Calculated properties

Crystal; Space group; Case; Method; Remark; Result; lab value
ScInO; #166; -; HSE06; -; D(E) averaged from about 0.2 eV below to about 0.2 eV above EF 0.305 states/eV per atom; -
Ta2CrCu; #225; -; LAK; -; volume per atom 15.5 Å3/atom; -
BaPtInSn2; #44; +0.8% equibiaxial strain in (001); PET-OMAD-S (machine-learned potential); -; volume per atom 26.5 Å3/atom; -
YTi3Al8; #160; -; PBEsol; without LO-TO splitting; maximum zone-center phonon frequency (no LO-TO splitting) 521 cm⁻¹; -
V6CN5; Amm2; -; optB88-vdW; -; D(E) averaged from about 0.4 eV below to about 0.4 eV above EF 0.214 states/eV per atom; -
NaO2Cl; #15; uniaxial strain ∥ [001]: +1%, transverse dimensions constant; DD-RSH-CAM; -; calculated minimum direct band gap 7.319 eV; -
Mg2In; Pmmn; -; PBEsol; -; volume per atom 22.5 Å3/atom; -
LuCuO2; #166; +2% equibiaxial strain in (10-10); PBEsol; without LO-TO splitting; maximum zone-center phonon frequency (no LO-TO splitting) 651 cm⁻¹; -
ordered Sc0.25In0.5Al0.25N; #25; -; SevenNet-0 (machine-learned potential); without LO-TO splitting; maximum zone-center phonon frequency (no LO-TO splitting) 578 cm⁻¹; -
NaBeAs; #187; -; HSE06; without LO-TO splitting; maximum zone-center phonon frequency (no LO-TO splitting) 598 cm⁻¹; -
SnO2; #62; -; SCAN+rVV10; -; heat of formation -1.77 eV/atom; SnO2 (tetragonal, P42/mnm): formation enthalpy = -580.7 kJ/mol (298 K)
BeMg3Se2Te2; Pmm2; -; HSE12s; -; calculated minimum direct band gap 2.912 eV; -